First-principles data

Crystal, Symmetry, System, Theory, Remark, Result
Y6TaNbO14, C2/m, under biaxial strain of +0.75% in the (010) plane, SevenNet-l3i5+D3(BJ) (machine-learned potential), -, energy relative to the unstrained structure 1.484 meV/atom; average of the two in-plane principal stresses (tension taken as positive) 2.355 GPa
Be3La2P4, P-6m2, under biaxial strain of -0.75% in the (0001) plane, AM05, -, energy relative to the unstrained structure 1.328 meV/atom; average of the two in-plane principal stresses (tension taken as positive) -1.275 GPa
Ca3Cu2FeO6, P4/mmm, "(001) plane strained biaxially by +1.5%, remaining dimensions unchanged", PET-OMat-S (machine-learned potential), -, energy relative to the unstrained structure 6.012 meV/atom; average of the two in-plane principal stresses (tension taken as positive) 5.172 GPa
Ga2Al2SnO8, C2/m, +3% uniaxial strain parallel to [001], DFT (PBE), -, energy relative to the unstrained structure 6.843 meV/atom; tension-positive uniaxial stress 6.615 GPa
Cd5Hg3Te8, Pm, under biaxial strain of -3% in the (010) plane, DFT-LDA, doubtful, energy relative to the unstrained structure 11.59 meV/atom
Ga7P5As2, R3m, -1.5% biaxial strain in the (10-10) plane, SevenNet-0 (machine-learned potential), -, energy relative to the unstrained structure 3.548 meV/atom; average of the two in-plane principal stresses (tension taken as positive) -1.781 GPa
LaPt5, P6/mmm, +1.8% shear strain between [1-100] and [11-20], r2SCAN meta-GGA, -, energy relative to the unstrained structure 1.239 meV/atom; σ_shear 1.185 GPa
HfZr3O8, I-42m, +0.5% uniaxial strain parallel to [001], SevenNet-0+D3(BJ) (machine-learned potential), -, energy relative to the unstrained structure 0.190 meV/atom; tension-positive uniaxial stress 1.080 GPa
BaSrTi2O6, P4mm, "+3% biaxial strain in the (001) plane, other dimensions held", DFT (PBEsol), -, energy relative to the unstrained structure 25.96 meV/atom; average of the two in-plane principal stresses (tension taken as positive) 10.84 GPa
CdZnSSe, P3m1, under biaxial strain of -2.25% in the (0001) plane, DFT-LDA, -, energy relative to the unstrained structure 8.551 meV/atom; average of the two in-plane principal stresses (tension taken as positive) -2.649 GPa
O3-NaCoO2, R-3m, +1% uniaxial strain parallel to [1-100], DFT (PBEsol), -, energy relative to the unstrained structure 0.738 meV/atom; tension-positive uniaxial stress 2.779 GPa
MnSnNP, P3m1, +1% uniaxial strain parallel to [1-100], MACE-MPA-0 (machine-learned potential), -, energy relative to the unstrained structure 0.234 meV/atom; tension-positive uniaxial stress 0.440 GPa